[DFT (r2SCAN)] K2N4TeZr3 (P4/nmm): magnetic moment = 0.0 μ_B/atom
[DFT (r2SCAN)] Dy10O34Si9Ti (Cm): G = 60 GPa, elastic modulus (E) = 158 GPa
[hybrid DFT (HSE06)] Sc2Hf3Co3Cu2Sn2Sb3 (R3m): calculated bandgap = 0.7 eV
[DFT (r2SCAN)] C40 NbSi2 (P6222), interstitial O: binding energy Eb of one inserted O atom = 0.43 eV, change in cell volume induced by one extra oxygen atom = 7.5 Å3
[hybrid DFT (HSE06)] NaSSeTa (P63mc): calculated bandgap = 1.0 eV
[r²SCAN, harmonic] IrLaO3 (Pnma): r2SCAN frequency of the lowest optical mode at Γ (negative values denote imaginary frequencies) = 68 1/cm, ω_max(Γ) (r2SCAN, no LO-TO splitting) = 628 1/cm, r2SCAN frequency of the softest cell-doubling mode (imaginary shown as negative) = 40 1/cm, r2SCAN most negative phonon frequency (0 if no imaginary modes) = 0 1/cm, maximum phonon frequency (r2SCAN) = 628 1/cm, r²SCAN mean phonon frequency = 309 1/cm
[r²SCAN+rVV10] β-indium(II) selenide: density = 5.44 g/cm^3, energy above the lowest-energy combination of other phases = -41 meV atom⁻¹, cohesive energy per atom = 3.33 eV atom⁻¹ [experiment: density 5.55 g/cm³ (hexagonal)]
[r²SCAN+rVV10] ordered TlIn0.5Ga0.5Te2 (110) (I-42m): ionisation energy = 4.5 eV
[r²SCANh] B8N8O6Ti3 (P-3): calculated lowest direct bandgap = 1.97 eV, density = 2.79 g/cm^3, energy above the lowest-energy combination of other phases = 71 meV atom⁻¹
[r²SCAN+D4] Bi2S2Se (100) (P21/m): surface energy = 0.2 J/m²
[hybrid DFT (HSE06)] Cd2FO4P (Pnnm): E_f = -2.0 eV atom⁻¹
[an optimally tuned hybrid (PBE-based)] chalcopyrite Ga0.5Al0.5As: tuned fraction of short-range exact exchange = 28.7 %, Wannier function spread (tuning orbital) = 3.03 Å²
[DFT (r2SCAN)] CsNa2SrPd6B2 (P6/mmm), face: (0 0 1): ⟨γ⟩_Wulff = 0.52 J/m², fractional area of the dominant set of symmetry-equivalent faces on the Wulff polyhedron = 55 %, equilibrium morphology flatness = 2.38, crystal elongation from the Wulff construction = 1, sphericity of the Wulff shape = 0.77, nanoparticle formation energy (size 5 nm) = -0.250 eV atom⁻¹
[the study of doping limits (r²SCAN, against HSE06's band edges)] NaCdInI4 (Pnma): E_pin(p-type) − E_VBM = 0.87 eV, n-type doping limit below the CBM = 1.08 eV, lesser of the p-type doping limit above EV and the n-type doping limit below EC = 0.87 eV
[RPBE] Au4Ge3P5 (P1), (100) surface, slab: large: RPBE adsorption energy of O = 0.16 eV, RPBE adsorption energy of CH3 = 0.07 eV, RPBE adsorption energy of O relative to that of CH3 = 0.08 eV
[r²SCAN+rVV10] Al9O (P3m1): ⟨γ⟩_Wulff = 0.69 J/m², fractional area of the dominant set of symmetry-equivalent faces on the Wulff polyhedron = 57 %, equilibrium morphology flatness = 2.78, crystal elongation from the Wulff construction = 1, sphericity of the Wulff shape = 0.74, nanoparticle formation energy (size 5 nm) = -0.352 eV atom⁻¹
[DFT (r2SCAN)] GaInMgS4 (P4122): magnetic moment = 0.0 μ_B/atom
[HSEsol] ordered Ba0.5Sr0.5SiP2 (I-4): calculated lowest direct bandgap = 1.54 eV, bandgap calculated with spin–orbit coupling (SOC) = 1.54 eV, density = 3.64 g/cm^3, energy above the lowest-energy combination of other phases = 38 meV atom⁻¹
[hybrid DFT (HSE06)] rutile ZnF2 (P42/mnm): calculated lowest direct bandgap = 6.15 eV, density = 4.86 g/cm^3, energy above the lowest-energy combination of other phases = -2490 meV atom⁻¹ [experiment: band gap 7.0 eV, density 4.84 g/cm³ (tetragonal)]
[vdW-DF3-opt2] diyttrium tritelluride (Y2Te3) (R-3m): cell volume per atom = 34 Å³/atom
[r²SCAN+U] O12P3V2 (R-3) (remark: the magnetic order is undecided): magnetic moment = 0.1 μ_B/atom
[r²SCAN+rVV10] OSc2Y2 (P4/mmm): magnetic moment = 0.0 μ_B/atom
[DFT (r2SCAN)] Ba2Cu2HfS5 (10-1) (C2/m): surface energy = 0.4 J/m²
[DFT (r2SCAN)] LiRuO3 (C2/m): G = 33 GPa, elastic modulus (E) = 88 GPa
[the study of a defect (r²SCAN+rVV10, against HSE06's band edges)] BHP (P-3m1), silicon on the phosphorus site (SiP): mid-gap defect formation energy in the most favourable chemical-potential limit = 0.71 eV
[DFT-LDA] C26Mg6Nb21 (Fm-3m): G = 181 GPa, elastic modulus (E) = 444 GPa
[r²SCAN+rVV10] Zn2InAsTe2 (Pmn21): magnetic moment = 0.0 μ_B/atom
[DFT (r2SCAN)] BaO2Pb (P3121): density = 7.69 g/cm^3, energy above the lowest-energy combination of other phases = 112 meV atom⁻¹, cohesive energy per atom = 4.62 eV atom⁻¹
[DFT (r2SCAN)] Ba3Cu2F3LiSSe2 (301) (Pmmn): surface energy = 0.5 J/m²
[RPBE] LaCoGe3 (I4mm), (100) surface: RPBE adsorption energy of H = -0.26 eV
[DFT (r2SCAN)] AgBiF4 (I41/amd): cell volume per atom = 15 Å³/atom
[hybrid DFT (HSE06)] B2O7Si2 (Cm): calculated lowest direct bandgap = 7.71 eV